crystal  symmetry  system  method  remark  result
amorphous gallium zinc oxide with an atomic Ga:Zn ratio of 1:5  -  Zn atom (bonded to 4 O; 3.42 Å from the defect) at interstitial H (charge -1; as H on metal; nearest metals Zn at 1.5 Å, Zn at 2.0 Å, Zn at 2.7 Å, Zn at 2.8 Å and Zn at 3.0 Å)  r²SCAN  not checked against measurements; a learned potential made the glass; usually not the lowest form at this charge; without the cell's charged background, about 0.2 eV higher per unit of positive charge; with the core hole its sign may differ  initial-state contribution to the Zn 1s binding energy shift from the average over Zn atoms in the defect-free film 0.01 eV; initial-state zinc 1s core-electron binding energy minus that of the same atom without the defect -0.25 eV
In2O3 in the amorphous state  -  O atom (bonded to 4 In; 3.89 Å from the defect) at interstitial H (charge +1; as a hydroxyl; nearest metals In at 2.6 Å, In at 2.6 Å, In at 2.6 Å, In at 2.7 Å and In at 2.8 Å)  HSE06 on r2SCAN geometries  such values missed their lab check; a learned potential made the glass  oxygen-17 quadrupolar coupling C_Q 2.17 MHz
HfZrO4  Pc  Rh on Hf's site, polar orthorhombic phase, Hf and Zr in alternate (001) planes, charge 0, spin 1/2, about C1 symmetry, nucleus: Zr with 7 O at 2.08 to 2.30 Å, 3.65 Å from the atom with the most spin  HSE  -  atomic spin population (Voronoi partitioning) 0.003 electrons; s-orbital spin population in the atom's PAW sphere 0.001 electrons; spin-up minus spin-down p occupation in the atom's PAW sphere 0.001 electrons; d-projected spin magnetization within the atom's PAW sphere 0.001 electrons
InGaZnO4 in the amorphous state  -  reaction Zn-O + CH3OH → Zn-OCH3 + H-O of one molecule with one Zn-O bond, at one 1.97 Å bond picked for a low transition state, with the attacked Zn bonded to 4 O, and the leaving O to 2 Zn and 2 In at angles of 84°, 113° and 166° to the bond  rev-vdW-DF2 on r2SCAN+rVV10 geometries  barely checked against measurements; a learned potential made the glass; other bonds change too; probably about 0.2 eV too low, to judge by coupled cluster on molecules; the search is unsure in glasses with a metal; the highest of 2 saddles; includes the molecule's move from another atom, where it may react more easily; a higher saddle may lie on the way  activation energy E_a from the lowest-energy pre-reaction state at the bond 0.02 eV
α-cristobalite SiO2 (101) with a trimethylsiloxy grafting density of 2.4 nm⁻² and a surface OH density of 2.4 nm⁻²  -  C atom (in COS; bonded to O and S, and to C of the surface) of reacted COS (turned into C2H3OS (with CH3 from the slab, on Si)), coverage 0.61 per nm²  HSE06 ΔSCF on r2SCAN+rVV10 geometries  its lab check passed, but had no case like this; one of several forms of this termination; other products may be lower; less sure, as electrons probably drifted into a level that the hole pulls down  C 1s core-level binding energy (CLBE, from the surface's pre-adsorption vacuum level, aligned to one measured peak) 292.85 eV
clean (100)-oriented MgO surface  -  F atom (in C4F5; bonded to C, and to Mg of the surface; one of 2 alike) of reacted hexafluorobutadiene (split into C4F5 (on Mg and O) and F (on Mg)), coverage 0.71 per nm²  r2SCAN+rVV10  other products may be lower  d_F-C 1.42 Å; bond length between adsorbate F and surface Mg 2.11 Å; perpendicular height above the outermost heavy atom of the adsorbate-free substrate 2.1 Å
amorphous indium gallium oxide with an atomic In:Ga ratio of 1:2  -  O atom (bonded to 3 Ga at 1.82 to 2.31 Å), defect-free, quenched sample 3  r2SCAN with semicore states  such values missed their lab check; a learned potential made the glass  oxygen-17 quadrupolar coupling C_Q 5.18 MHz
4H-SiC(0001), with one H on each top Si atom  -  etch step (*C)3Si• + CCl4(g) → (*C)3SiCl + CCl3(g) (the dangling bond taking Cl from CCl4), 0.98 nm² cell  r2SCAN+rVV10  on the hexagonally stacked one of this polytype's two terraces  HOMO level of the slab before the etch step (E_vac = 0) -5.37 eV; vacuum-aligned LUMO level of the starting slab -3.63 eV; vacuum-referenced energy of the slab's highest occupied state after reaction and desorption of any volatile product -6.28 eV; E_LUMO − E_vac of the slab (after the step, any gaseous product desorbed) -3.46 eV
polar orthorhombic (Pca21) Hf0.5Zr0.5O2 with Eu on 6.25% of the cation sites and compensating vacancies on 1.56% of the O sites  -  stress-free, one quasi-random Hf15Zr15Eu2O63 cell, uniform polarization reversal through the tetragonal structure  LDA  not checked against measurements; the tetragonal structure is distorted  polarisation switching barrier 42.2 meV per formula unit; energy offset of the reversed-polarization state from the starting state, without dopant migration 21.5 meV per formula unit; spontaneous polarisation along c, taken as half the switched charge 50.9 μC cm⁻²
bare Ru(0001)  -  N atom (bonded to O and Co, and to 2 Ru of the surface) of intact adsorbed Co(CO)3(NO), coverage 0.99 per nm²  r2SCAN ΔSCF on r2SCAN+rVV10 geometries  its lab check passed, but had no case like this; partly dissociated, with a bond stretched by over 18%  N 1s binding energy (referenced to the Fermi level, calibrated to one measured line) 398.87 eV
amorphous indium zinc oxide with an atomic In:Zn ratio of 1:5  -  O atom (bonded to 1 In and 3 Zn; 3.23 Å from the defect) at an O vacancy (charge 0; the missing O was bonded to 4 Zn; nearest metals Zn at 1.6 Å, Zn at 1.8 Å, Zn at 1.8 Å, Zn at 2.2 Å and Zn at 2.7 Å)  LAK on r2SCAN geometries  such values missed their lab check; a learned potential made the glass; it may ionize in a larger cell; the sign means little, as η is near 1  oxygen-17 quadrupolar coupling C_Q -2.44 MHz
gas-phase dissociative ionization e⁻ + Si(NMe2) → Si + NMe2⁺ (rearranged) + 2 e⁻  -  -  PBE0-D3(BJ)//ωB97X-D3(BJ)  not checked against measurements  thermochemical threshold E_th(0 K) 9.75 eV
the Pd adatom on Si-terminated MnP-type PdSi(001)  -  ideal cut, lowest-energy termination  r2SCAN + transition-state theory with r2SCAN vibrations  this method missed its lab check on pure metals' adatoms; its lowest form is 2 × Si vacancy plus 2 × Si adatom plus Pd adatom; a lower path may exist; a lower form of the defect may exist; may depend on the cell's size; this ideal face wouldn't be stable in equilibrium  log₁₀(D_⊥ / cm² s⁻¹) of the defect at 300 °C, perpendicular to [010] -16.1
N-doped monoclinic HfO2 (P21/c) with N on 3.12% of anion sites and charge-compensating vacancies on 1.56% of O sites  -  clamped to the polar phase's (111) plane at 0% biaxial strain, in its own lowest orientation, Hf32O61N2 cell  r2SCAN+rVV10  not checked against measurements; the monoclinic phase is strongly distorted  relative energy with respect to the ferroelectric Pca2_1 film 41.1 meV per formula unit
bond-breaking step MoO2I2* → MoOI2* + O* on hydrogen-precovered molybdenum (321), 10.8 H nm⁻²  -  1.11 nm² cell  optB88-vdW//rev-vdW-DF2  the same calculation in rev-vdW-DF2 missed its lab check on clean surfaces' barriers; the layer rearranges into a higher form than its reference, and a lower one may exist  transition-state energy relative to the gas-phase reactant -4.42 eV; change in apparent activation energy relative to the clean surface, both measured from the gas phase 2.33 eV
Si/Ti-terminated Ti5Si3(0001) with one Si atom 5.1 Å below the surface replaced by Mg  -  -  rev-vdW-DF2  run without spin, though it may be magnetic  height h of Mg above the top atoms of the bare surface -5.06 Å; shift of Mg from its lattice site 0.08 Å; Mg–Ti NN distance 2.66 Å; Mg–Si NN distance 2.87 Å; partial charge on Mg from Bader analysis 1.24 e; maximum displacement of the host atoms 0.19 Å